- uncharged aqueous species [Zr(HPO$_4$)(H$_2$PO$_4$)(OH)(H$_2$O)$_5$], dodecahedral, singlet, ligand bound by 2 phosphoryl O, protonated at phosphoryl O ×3; ligand, in any protonation state: phosphate: B3LYP-D4/C-PCM with 12 explicit outer waters mean coordination bond length ⟨Zr–O(phosphoryl)⟩ 2.101 Å, d$_{avg}$(Zr–OH) 2.083 Å, average Zr–OH₂ bond length 2.322 Å, number of hydrogen bonds accepted from the solute by outer-shell water molecules 7, number of hydrogen bonds accepted from outer-sphere water molecules 7